First-principles data

r²SCAN gives an In atom (bonded to 5 O; 3.44 Å from the defect) at an O vacancy (charge +2; the missing O was bonded to 2 Ga and 1 Zn; nearest metals Ga at 2.0 Å, Ga at 2.3 Å, Ga at 2.6 Å, Zn at 2.7 Å and In at 3.4 Å) in amorphous mixed oxide of indium, gallium and zinc in the atomic proportions 1:4:1 (remark: not checked against measurements; a learned potential made the glass; includes a lasting rearrangement of the glass; without the cell's charged background, about 0.2 eV higher per unit of positive charge; with the core hole its sign may differ) an initial-state In 1s binding-energy shift (relative to its element's mean in the defect-free film) of 0.33 eV and an initial-state In 1s binding-energy shift (relative to the same atom without the defect) of 0.15 eV. r²SCAN on r²SCAN+rVV10 geometries predicts that a C atom (bonded to 3 H and C) of intact adsorbed EtI on clean Co(0001) (adsorbed at an areal density of 1.19/nm²) (remark: at best metastable, as a reacted form is lower) has a Bader charge of C (ground state) of 0.03 e. r²SCAN with HSE06 band edges predicts that an interstitial nickel atom in HfSiO₄ (I4₁/amd, tetragonal) (optimal growth conditions for doping, Ni at 0 eV on a chemical-potential scale where the pure element is 0) (remark: a lower state may be missing; not checked against measurements) has a formation energy with Fermi level at valence band top (charge +2) of -3.45 eV, a formation energy with Fermi level at valence band top (charge +1) of -0.09 eV, a formation energy with Fermi level at valence band top (charge 0) of 4.45 eV, a formation energy with Fermi level at valence band top (charge -1) of 10.73 eV, a formation energy with Fermi level at valence band top (charge -2) of 16.21 eV and a formation energy with Fermi level at valence band top (charge -3) of 23.09 eV. r²SCAN+rVV10 gives the band of the antisymmetric C-H stretch of CH3 bonded to N (2 modes per cell) at the reacting site after the step SiMe3(NMe2) → SiMe3* + NMe2* on adsorbate-free InAs(110) (slab model with a cell area of 1.6 nm²) (remark: the product may have lower forms) a harmonic wavenumber (intensity-weighted mean) of 3042 cm-1, an anharmonic wavenumber (Morse estimate) of 2910 cm-1 and a harmonic wavenumber with D in place of H of 2249 cm-1. PBE0-D3(BJ)/SMD//B3LYP-D4 with 12 explicit outer waters predicts that the reaction [Pb(SO₄)(H₂O)₃] + H₂O ⇌ [Pb(SO₄)(OH)(H₂O)₃]⁻ + H⁺ in aqueous solution (ligand, in any protonation state: sulfate) (remark: the same calculation in ωB97M-V/SMD missed its lab check; the method's mean absolute error on like measurements is 2.2 log units) has a pKa at 25 °C of 7.5. r²SCAN ΔSCF on HSE06 geometries predicts that an O atom (bonded to 3 Hf at 2.04 to 2.21 Å; 1.8 Å into the amorphous HfO2 from the interface) in a stack of amorphous HfO₂/amorphous InGaZn₄O₇ heterostructure (remark: atoms' shifts narrowly missed their lab check; one small model of the interface) has a core-level O 1s binding-energy shift (relative to the mean line inside the amorphous HfO2) of 0.08 eV. r²SCAN on PBEsol geometries gives randomly placed Ge atoms on Al sites in Al3Sc (Pm-3m) (2.9 per 100 lattice sites, or 4% of the Al sites) a density of states at the Fermi level of 0.32 states/(eV atom). r²SCAN on r²SCAN+rVV10 geometries gives an F atom (in F4W; bonded to W; F-W 1.85 Å) of the adsorbed product of the step WF5* → WF4* + F* (earlier: WF6 dissociates at its bond to F) on pristine (-111) facet of m-HfO₂ (adsorbed at an areal density of 0.76/nm²) (remark: the product may have lower forms) a Bader charge of F (ground state) of -0.60 e.